Q: What does r2SCAN give for melt-quenched amorphous Ga2O3-ZnO-SnO2 (molar ratio 70.9:15.4:13.7) (remark: a learned potential made the glass)?
A: The static relative permittivity is 10.997.

Q: What does r2SCAN give for melt-quenched amorphous Si0.72La0.28O0.43N0.95 (remark: a learned potential made the glass)?
A: The static relative permittivity is 13.257.

Q: What does r2SCAN give for amorphous Si48B30Al22 oxynitride with 35% N (remark: a learned potential made the glass)?
A: The static relative permittivity is 5.953.

Task: estimate the r2SCAN result for melt-quenched amorphous TiO2-SiO2 (molar ratio 54:46) (remark: a learned potential made the glass).
Answer: static relative permittivity 10.172

Q: What does r2SCAN give for amorphous Si68Al32 oxide (remark: a learned potential made the glass)?
A: The static relative permittivity is 4.527.

Task: estimate the r2SCAN result for melt-quenched amorphous Al2O3–HfO2 (44.9 mol% Al2O3, 55.1 mol% HfO2) (remark: a learned potential made the glass).
Answer: static relative permittivity 12.253

Q: What does r2SCAN give for melt-quenched amorphous SiO2–HfO2–Al2O3 (46 mol% SiO2, 39.1 mol% HfO2, 14.9 mol% Al2O3) (remark: a learned potential made the glass)?
A: The static relative permittivity is 8.251.

Q: What does r2SCAN give for melt-quenched amorphous C20H22Si58 (1.937 g/cm3) (remark: a learned potential made the glass)?
A: The static relative permittivity is 9.977.

Q: What does r2SCAN give for melt-quenched amorphous Si0.55La0.35Al0.1ON0.52 (remark: a learned potential made the glass)?
A: The static relative permittivity is 13.550.

Task: estimate the r2SCAN result for amorphous Sn50Ga21Al15Zn14 oxide (remark: a learned potential made the glass).
Answer: static relative permittivity 13.972

Task: estimate the r2SCAN result for amorphous Al57Si23Y20 oxide (remark: a learned potential made the glass).
Answer: static relative permittivity 8.542

Task: estimate the r2SCAN result for melt-quenched amorphous Hf0.4Si0.36Al0.24O0.84N0.69 (remark: a learned potential made the glass).
Answer: static relative permittivity 13.650

Task: estimate the r2SCAN result for melt-quenched amorphous Al2O3–La2O3–SiO2 (69.2 mol% Al2O3, 17.8 mol% La2O3, 13.1 mol% SiO2) (remark: a learned potential made the glass).
Answer: static relative permittivity 12.090

Q: What does r2SCAN give for amorphous Si31Ge7Te62 (remark: a learned potential made the glass)?
A: The static relative permittivity is 11.321.

Task: estimate the r2SCAN result for amorphous N34H33Si33 at 2.210 g/cm³ (remark: a learned potential made the glass).
Answer: static relative permittivity 6.023

Task: estimate the r2SCAN result for melt-quenched amorphous Nb2O5–TiO2 (33.3 mol% Nb2O5, 66.7 mol% TiO2) (remark: a learned potential made the glass).
Answer: static relative permittivity 27.968

Task: estimate the r2SCAN result for melt-quenched amorphous Al2O3-B2O3-Y2O3 (molar ratio 56:22:22) (remark: a learned potential made the glass).
Answer: static relative permittivity 9.898

Q: What does r2SCAN give for melt-quenched amorphous Si0.66Y0.27Mg0.07O1.09N0.47 (remark: a learned potential made the glass)?
A: The static relative permittivity is 9.350.

Q: What does r2SCAN give for melt-quenched amorphous Ta2O5–TiO2–SiO2 (39.9 mol% Ta2O5, 46.2 mol% TiO2, 14 mol% SiO2) (remark: a learned potential made the glass)?
A: The static relative permittivity is 17.108.

Task: estimate the r2SCAN result for melt-quenched amorphous HfO2-Al2O3-ZrO2 (molar ratio 88.3:6.4:5.3) (remark: a learned potential made the glass).
Answer: static relative permittivity 19.889

Task: estimate the r2SCAN result for melt-quenched amorphous HfO2–La2O3–Y2O3 (73.4 mol% HfO2, 22.2 mol% La2O3, 4.4 mol% Y2O3) (remark: a learned potential made the glass).
Answer: static relative permittivity 21.464

Task: estimate the r2SCAN result for melt-quenched amorphous Te35Se31Ge26In8 (remark: a learned potential made the glass).
Answer: static relative permittivity 17.078

Q: What does r2SCAN give for melt-quenched amorphous Se49Ge40Ga11 (remark: a learned potential made the glass)?
A: The static relative permittivity is 19.289.

Task: estimate the r2SCAN result for amorphous Si53Na26Al21 oxide (remark: a learned potential made the glass).
Answer: static relative permittivity 5.586